Simulation summary

orthorhombic Cr2O5Te (Ama2, No. 40) | r2SCAN+U | calculated minimum direct band gap: 1.93 eV
RuPSe (P21/c) | HSE06 | calculated minimum direct band gap: 1.49 eV
hexagonal SrAs2O6 (P63/mcm, No. 193) | HSE06 | calculated minimum direct band gap: 5.83 eV
monoclinic GaFeMgTe4 (Pm, No. 6) | HSE06 | calculated minimum direct band gap: 1.19 eV
monoclinic AlHSe (P21/m, No. 11) | r²SCAN | calculated minimum direct band gap: 2.88 eV
hexagonal CdCsAs (P-6m2, No. 187) | HSE06 | calculated minimum direct band gap: 0.59 eV
tetragonal LuLa3O4Cl4 (P4mm, No. 99) | HSE06 | calculated minimum direct band gap: 5.87 eV | density ρ: 5.86 g cm⁻³ | decomposition energy ΔEd (compound minus competing phases): 34 meV/atom
monoclinic ordered Ta0.5Nb0.5ON (P21, No. 4) | r2SCANh | calculated minimum direct band gap: 3.00 eV | density ρ: 8.71 g cm⁻³ | decomposition energy ΔEd (compound minus competing phases): 0 meV/atom
Al3Cr2V3O12 (R3) | r2SCAN+U | calculated minimum direct band gap: 1.42 eV
orthorhombic SiC (silicon carbide) (Pmn21, No. 31) | HSE06 | calculated minimum direct band gap: 3.00 eV [experimental value: SiC (cubic, F-43m): smallest direct gap 6.0 eV (300 K)]
CrVCl4 (C2/c) | r2SCAN+U | calculated minimum direct band gap: 1.61 eV
TlLuSe2 (R-3m) | HSE06 | calculated minimum direct band gap: 2.49 eV
β-lithium beryllium silicate | HSE06 | calculated minimum direct band gap: 8.32 eV | density ρ: 2.72 g cm⁻³ | decomposition energy ΔEd (compound minus competing phases): -34 meV/atom [experimental value: density 2.69 g/cm³ (liberite)]
schiavinatoite (NbBO4) | HSE06 | calculated minimum direct band gap: 4.27 eV
monoclinic TaBiO3Se (P21/m, No. 11) | HSE06 | calculated minimum direct band gap: 2.06 eV
Ra3SnO4(O2) (Cmmm) | HSE06 | calculated minimum direct band gap: 3.89 eV | density ρ: 8.36 g cm⁻³ | decomposition energy ΔEd (compound minus competing phases): 40 meV/atom
tetragonal Ag2CsTeCl (I4mm, No. 107) | r²SCAN | calculated minimum direct band gap: 2.06 eV
monoclinic CuFeO5As (C2/c, No. 15) | HSE06 | calculated minimum direct band gap: 3.24 eV | density ρ: 4.79 g cm⁻³
monoclinic PbCaRb2Br6 (C2/m, No. 12) | HSE06 | calculated minimum direct band gap: 4.11 eV
hexagonal ThIF3 (P-6m2, No. 187) | HSE06 | calculated minimum direct band gap: 3.42 eV
orthorhombic PtBrCl (Pmn21, No. 31) | HSE06 | calculated minimum direct band gap: 2.74 eV
monoclinic LiBeCO3F (Cc, No. 9) | HSE06 | calculated minimum direct band gap: 8.36 eV | density ρ: 2.05 g cm⁻³ | decomposition energy ΔEd (compound minus competing phases): 42 meV/atom
orthorhombic PBr3 (phosphorus tribromide) (Pnma, No. 62) | HSE06 | calculated minimum direct band gap: 4.18 eV
rhombohedral Cu3K3Si2O7 (R32, No. 155) | HSE06 | calculated minimum direct band gap: 4.02 eV